First-principles data

r2SCAN meta-GGA run on Cu3Au-type InNi₃ (311), slab thickness = 5.6 Å finished: net magnetic moment = 0.35 μB/atom
PET-MAD-S 1.6 (machine-learned potential) run on monoclinic Ge₄Sn₅SiC₆ (Cm) finished: bulk modulus = 111 GPa
optB86b-vdW run on monoclinic Sc₃SiSe (001) (P2₁/m), slab thickness = 15.1 Å finished: work function = 3.40 eV
HISS run on tetragonal Al₂Ga₂Mg (100) (I4/mmm), slab thickness = 8.2 Å finished: computed band gap = 0.00 eV
sX-LDA run on In2Al3Sb5 (Imm2), (010) surface, 11.1 Å film (remark: doubtful: it includes the strain energy of another functional's geometry) finished: surface energy = 0.58 J/m2
HSE03 run on tetragonal CuRhTi (110) (I4mm), slab thickness = 8.9 Å finished: density of states within about 0.2 eV of the Fermi level = 0.572 states/eV per atom
DFT-LDA run on tetragonal SnV₂ (100) (I4/mmm), slab thickness = 4.8 Å finished: density of states within about 0.2 eV of the Fermi level = 1.210 states/eV per atom
HSE06 hybrid DFT run on tetragonal CuZr₂Hf (110) (P4/mmm), slab thickness = 4.4 Å finished: computed band gap = 0.00 eV
r2SCAN+rVV10 run on tetragonal FeF₃ (ferric fluoride) (I4₁/amd), Mg on the Fe site, 1/8 substitution finished: substitution energy = -1.44 eV
GGA-PBEsol run on monoclinic Al₂In₃Sc₃N₈ (C2), Cd on the Sc site (site 3 of 3), 1/6 substitution finished: computed widest gap near the Fermi level = 1.657 eV, computed gap between filled and empty levels = 0.000 eV
MACE-MPA-0 (machine-learned potential) run on monoclinic CoNb₂Si₂ (010) (C2/m), slab thickness = 7.3 Å finished: surface energy = 2.49 J/m2
RS-DDH run on triclinic HgCd₂Mg₂S₅ (P1) finished: computed widest gap near the Fermi level = 2.584 eV, computed gap between filled and empty levels = 2.584 eV
r2SCAN meta-GGA run on cubic AlMnCrTi (110) (F4̄3m), slab thickness = 6.3 Å (remark: doubtful) finished: net magnetic moment = 1.35 μB/atom
HSE06 hybrid DFT run on monoclinic Cd₅S₂Se₂Te (010) (Cm), slab thickness = 6.4 Å finished: mean distance to the nearest neighbour = 2.558 Å, distance between the film's outermost nuclei = 5.003 Å, shortest distance between two atoms = 2.470 Å
BEEF-vdW run on tetragonal Ni₃Ti₅ (P4/mmm) finished: density of states within about 0.4 eV of the Fermi level = 1.103 states/eV per atom
MS-PBEl run on rhombohedral Na₂ZrCl₆ (sodium hexachlorozirconate(IV)) (R3̄), two-dimensional (2D) nanosheet, 3-layer stack finished: ionization energy = 8.20 eV
r2SCAN meta-GGA run on monoclinic NbHf₃Sc₂N₆ (C2/m), S on the N site (site 1 of 2), 1/18 substitution finished: lattice constant a = 5.573 Å, lattice constant b = 9.627 Å, lattice constant c = 5.548 Å, mean distance from the doped site to its 6 nearest neighbours = 2.449 Å, change in volume per atom = 2.951 %
GGA-PBEsol run on trigonal WHfN (P3m1) finished: elastic constant C13 = 186.1 GPa, elastic constant C33 = 469.3 GPa, elastic constant C44 = 127.0 GPa, Poisson's ratio (Hill average) = 0.278, longitudinal speed of sound in a polycrystal = 5.342 km/s, transverse speed of sound in a polycrystal = 2.960 km/s
GGA-PBEsol run on orthorhombic Pt₄ScCa₂Si₃ (C222), neutral vacancy on the Si sublattice (5-fold site), 30-site supercell, all Δμ = 0 relative to the elemental phases finished: formation energy = 2.33 eV
r2SCAN meta-GGA run on rhombohedral Al₆Ga₂Ag₃ (R3̄m), In on the Al site (next to 9 Al and 3 Ga), 1/24 substitution finished: lattice constant a = 2.939 Å, lattice constant c = 73.54 Å, mean distance from the doped site to its 12 nearest neighbours = 2.935 Å, change in volume per atom = 1.442 %
r2SCAN meta-GGA run on Cd5Se4Te (I-4), (100) surface, 19.5 Å film finished: ionization energy = 5.75 eV
HSE06 hybrid DFT run on hexagonal AuZr₂C (P6₃/mmc), neutral vacancy on the C sublattice, 32-atom host supercell finished: density of states within about 0.4 eV of the Fermi level = 0.573 states/eV per atom
HSE06 hybrid DFT run on geikielite (magnesium titanium trioxide) (R3̄), Hf on the Mg site, 1/8 substitution finished: computed widest gap near the Fermi level = 4.130 eV, computed gap between filled and empty levels = 0.501 eV, net spin moment of the cell = 2 μB, largest spin moment on one atom = 0.306 μB; vs experimental value: undoped MgTiO3 (R-3): band gap 3.7 eV (298 K)
GGA-PBEsol run on orthorhombic VAgK₂S₄ (010) (Fddd), slab thickness = 12.8 Å finished: electron affinity = 3.90 eV
HSE06 hybrid DFT run on Pb3SnO6 (R-3), (11-20) surface, 11.9 Å film finished: computed smallest direct gap = 1.933 eV
GGA-PBEsol run on monoclinic CoCdLi₂N₂ (Cm) (remark: doubtful: a reported test of magnetic order or of stability may not show what is said of it) finished: bulk modulus = 76 GPa
HSE06 hybrid DFT run on monoclinic WNbHf₂C₄ (010) (C2/m), slab thickness = 4.7 Å finished: work function = 3.80 eV
HSE06 hybrid DFT run on hexagonal Mo₃CsS₃ (0001) (P6₃/m), slab thickness = 8.8 Å finished: computed band gap = 0.22 eV
r2SCAN meta-GGA run on rhombohedral IrCoF₆ (R3̄), Sb on the Co site, 1/4 substitution (remark: doubtful) finished: density of states within about 0.4 eV of the Fermi level = 0.324 states/eV per atom
GGA-PBEsol run on tetragonal Al₃Pt₂Rh (P4/mmm) (remark: without LO-TO splitting) finished: highest zone-center phonon frequency = 356 cm-1
r2SCAN meta-GGA run on monoclinic Al₅InP₂As₄ (Pm), neutral vacancy on the As sublattice (site 2 of 4), 24-atom host supercell finished: mean outward shift of the defect site's first shell of neighbours = -0.183 Å, largest shift of a host atom = 0.474 Å
GGA-PBEsol run on Cu2HgGeS3Te (Cm), (010) surface, 4.0 Å film finished: surface energy = 0.44 J/m2